Computed values

* Ta4FeGe (space group P4/mcc): r²SCAN volume 16.3 Å³ per atom
* Hg3CdTe4 (space group P-43m): r2SCAN+rVV10 magnetic moment 0.00 μB per atom
* L10 GaTi: r²SCAN formation energy -0.53 eV per atom
* rhombohedral potassium thallium selenide (KTlSe2) (space group R-3m): HSE calculated least direct gap 1.01 eV
* Heusler AlNi2Sc: PBEsol, Reuss's bound at 300 K Reuss bulk modulus at 300 K by PBEsol 138 GPa
* tetragonal potassium calcium phosphide (KCaP) (space group P4/nmm): r²SCAN density 1.95 g/cm³, energy above competing phases -71 meV/atom, cohesive energy 3.08 eV/atom
* trigonal yttrium silver cadmium phosphide (YAgCdP2) (space group P3m1): BEEF-vdW magnetic moment 0.00 μB per atom
* A15 Nb3Al (space group Pm-3n): r²SCAN magnetic moment 0.00 μB per atom
* orthorhombic erbium platinum silicide (ErPtSi) (space group Pnma): r²SCAN shear modulus 70 GPa, Young's modulus 182 GPa
* orthorhombic potassium copper tantalum selenide (K2CuTaSe4) (space group Fddd): r2SCAN+rVV10 calculated band gap 2.22 eV
* rhombohedral strontium bismuth bromide (Sr2BiBr) (space group R-3m): r2SCAN+rVV10 density 5.21 g/cm³, cohesive energy 3.57 eV/atom
* trigonal cerium aluminum silicide (CeAlSi2) (space group P-3m1): r²SCAN density 4.45 g/cm³, energy above competing phases -7 meV/atom, cohesive energy 4.76 eV/atom, states at Fermi level 0.41 per eV per atom